DFT results

Q: What does transition-state theory on optB88-vdW//r²SCAN+rVV10 give for (cyclopentadienyl)indium adsorbed on a full inhibitor layer of butanethiol (bound by BuSH → C4H9S* + ½ H2; 5.6 per nm²) on bare TiN(100) (1.78 nm² cell, gas at 10 Pa) (remark: not checked against measurements; the reference layer relaxed to a lower form; with estimated vibrations)?
A: The base-10 logarithm of the equilibrium fractional coverage of the intact adsorbate at 250 °C, without reactions is -9.6.

Task: estimate the transition-state theory on optB88-vdW//r²SCAN+rVV10 result for (cyclopentadienyl)trimethoxohafnium adsorbed on a full inhibitor layer of acetic acid (bound by AcOH + OH* → C2H3O2* + H2O; 6.7 per nm²), less one molecule per cell, on amorphous HfO2 surface bearing 6.7 OH groups per nm² (1.19 nm² slab cell, gas phase at 10 Pa) (remark: not checked against measurements; one patch of a glass that a learned potential made; with estimated vibrations).
Answer: base-10 logarithm of the equilibrium fractional coverage of the intact adsorbate at 250 °C, without reactions -6.0

Q: What does transition-state theory on r²SCAN+rVV10 give for bis(cyclopentadienyl)ruthenium adsorbed on α-cristobalite SiO2(101) with a surface NH2 density of 4.9 nm⁻² (1.63 nm² slab cell, gas phase at 10 Pa) (remark: not checked against measurements; the slab has a lower form; the surface is metastable, as it has a lower form)?
A: The base-10 logarithm of the equilibrium fractional coverage of the intact adsorbate at 250 °C, without reactions is -5.6.

Q: What does transition-state theory on rev-vdW-DF2//r²SCAN+rVV10 give for HfI4 adsorbed on a full inhibitor layer of aniline (bound by aniline → C6H6N* + ½ H2; 2.7 per nm²) on bare W(110) surface (1.48 nm² slab cell, gas phase at 10 Pa) (remark: not checked against measurements; with estimated vibrations)?
A: The base-10 logarithm of the equilibrium fractional coverage of the intact adsorbate at 250 °C, without reactions is -8.2.

Task: estimate the transition-state theory on r²SCAN+rVV10 result for (cyclopentadienyl)trimethoxohafnium adsorbed on a full inhibitor layer of aniline (bound by aniline → C6H6N* + ½ H2; 5.4 per nm²) on bare Cu(111) surface (1.48 nm² slab cell, gas phase at 10 Pa) (remark: not checked against measurements; with estimated vibrations).
Answer: base-10 logarithm of the equilibrium fractional coverage of the intact adsorbate at 250 °C, without reactions -10.2

Task: estimate the transition-state theory on optB88-vdW//r²SCAN+rVV10 result for tris(acetylacetonato)rhodium adsorbed on a full inhibitor layer of aniline (bound by aniline → C6H6N* + ½ H2; 1.9 per nm²), less one molecule per cell, on bare Ru(0001) surface (1.57 nm² slab cell, gas phase at 10 Pa) (remark: not checked against measurements; with estimated vibrations).
Answer: base-10 logarithm of the equilibrium fractional coverage of the intact adsorbate at 250 °C, without reactions -2.7

Task: estimate the transition-state theory on r²SCAN+rVV10 result for tricarbonyl(trimethylenemethane)ruthenium adsorbed on a full inhibitor layer of pinacolborane (bound by HBpin + H* → BC6H12O2* + H2; 1.7 per nm²) on amorphous Si3N4 with 4.3 NH2 and 4.3 NH per nm² (1.16 nm² cell, gas at 10 Pa) (remark: not checked against measurements; one patch of a glass that a learned potential made; the slab has a lower form; with estimated vibrations).
Answer: base-10 logarithm of the equilibrium fractional coverage of the intact adsorbate at 250 °C, without reactions -9.1

Q: What does transition-state theory on HSE06-D3(BJ)//r²SCAN+rVV10 give for H2 adsorbed on amorphous Al2O3 with 7.2 OH per nm², carrying the product of O-H* + Ru(acac)2(CO)2 → O-Ru(acac)(CO)2* + Hacac (2.22 nm² slab cell, gas phase at 10 Pa) (remark: not checked against measurements; one patch of a glass that a learned potential made; the slab has a lower form)?
A: The base-10 logarithm of the equilibrium fractional coverage of the intact adsorbate at 250 °C, without reactions is -4.5.